Compound  Space group  System  Method  Remark  Result
YSc4  I4/m  (110) surface, 20.7 Å film  PET-OMAD-S (machine-learned potential)  -  surface energy γ 1.34 J m⁻²
rhombohedral PdAu₈Zn₆  R3̄, rhombohedral  -  PBEsol  doubtful  density of electronic states g(E) within roughly 0.4 eV on either side of the Fermi level 0.292 states/eV per atom
double perovskite Ca₂NiWO₆  -  Mn incorporated on the Ni sublattice, 1 out of 4  r2SCAN+rVV10  -  net spin magnetization integrated over the cell 11 Bohr magnetons; highest spin magnetic moment among all atomic sites 4.194 Bohr magnetons
MnFe2Ni  R-3m  (11-20) surface, 3.6 Å film  HSE06  -  magnetic moment per atom 2.73 μB/atom
Ti4Ta3MoC6  P1  -  r2SCAN  -  calculated electronic band gap 0.00 eV
KNaZnSe2  C2/c  (001) surface, 8.1 Å film  HSE06  -  mean nearest-neighbour distance 2.668 Å; distance between the top and bottom atomic planes of the slab 6.544 Å; smallest interatomic separation 2.307 Å
monoclinic TaW₃S₅Te₃  Pm, monoclinic  neutral Ta-on-Te antisite (site 2 of 3), 24-atom supercell  r2SCAN+rVV10  -  mean outward NN displacement Δr around the defect -0.038 Å; greatest distance moved by any host atom 0.235 Å
MgLa2Pt2Al3  Cm  (010) surface, 4.3 Å film  PBEsol  -  E_vac − EF 3.59 eV